Simulation summary

Calculations on the (110) surface plane of Pb5SnS6 (P2/m) (d_slab = 7.2 Å) with DFT-r2SCAN yield a mean distance to the nearest neighbour of 2.690 Å, a distance between the film's outermost nuclei of 6.274 Å and a shortest distance between two atoms of 2.553 Å.
With DFT-r2SCAN, we obtain for a neutral Se-on-Pb antisite defect (next to 4 S and 2 Se) in Pb4S3Se (Fmm2) (relative to the pure elements, supercell of 32 atoms) a formation energy of 2.88 eV.
Calculations on the (100) surface plane of MnFe3 (I4/mmm) (d_slab = 3.4 Å) with DFT-HSE06 yield a work function of 4.36 eV.
Calculations on a neutral O-site vacancy (site 4 of 7) in BaCuP2O7 (P-1) (relative to the pure elements, supercell of 44 atoms) with r²SCAN+D3(BJ) (remark: doubtful: it includes the strain energy of another functional's geometry) yield a formation energy of 4.38 eV.